Computed values

Q: What does rev-vdW-DF2 give for TiMoSe2S2 (space group P-6m2)?
A: The density of states at the Fermi level is 0.229 states/eV per atom.

Q: What does AM05 give for TaNbCN (space group Pmm2)?
A: The density of states within about 0.2 eV of the Fermi level is 0.524 states/eV per atom.

Task: estimate the PET-OMat-S (machine-learned potential) result for WSTe (space group P-6m2) (remark: doubtful: it includes the strain energy of another functional's geometry).
Answer: formation energy -0.3 eV per atom

Task: estimate the PET-OMat-S (machine-learned potential) result for Al2Cu (space group P-3m1) ((0001) in-plane biaxial strain of +2%).
Answer: energy relative to the unstrained cell 5.794 meV/atom and mean in-plane stress, positive in tension 3.182 GPa

Task: estimate the MACE-MPA-0+D3(BJ) (machine-learned potential) result for rhombohedral LaAlO3 (space group R-3c).
Answer: energy relative to the Cmcm structure -66.62 meV/atom

Task: estimate the GGA-PBE result for Fe2CoCu (space group P2/m) ((001) in-plane biaxial strain of +2.4%).
Answer: magnetic moment 1.7 μB per atom

Q: What does PET-OMAD-S+D3(BJ) (machine-learned potential) give for YScGa2N4 (space group R-3m) (remark: without LO-TO splitting)?
A: The highest zone-center phonon is 655 cm⁻¹.

Q: What does r²SCAN give for Pb2HfTiO6 (space group Pmm2) ((001) in-plane biaxial strain of +1%)?
A: The lowest optical phonon at the zone centre (negative if imaginary) is -75.89 cm⁻¹.

Task: estimate the GGA-PBEsol result for Li8TiO6 (space group R-3).
Answer: hole mass (harmonic mean over directions) 1.191 m_e

Task: estimate the PBE+D3(BJ) result for VW2NbS8 (space group P3m1) ((0001) in-plane biaxial strain of +0.75%).
Answer: largest spin moment on one atom 0.793 μB, energy relative to the unstrained cell 1.493 meV/atom and mean in-plane stress, positive in tension 1.982 GPa

Task: estimate the WC result for MgZnFe2F10 (space group C2) (remark: not the ground state).
Answer: magnetic moment 0.7 μB per atom

Task: estimate the GGA-PBEsol result for CeRu2Si2 (space group I4/mmm) ((100) in-plane biaxial strain of -1%).
Answer: density of states within about 0.2 eV of the Fermi level 1.097 states/eV per atom, spin polarisation near the Fermi level 9.72 %, largest spin moment on one atom 0.099 μB, energy relative to the unstrained cell 2.208 meV/atom and mean in-plane stress, positive in tension -2.284 GPa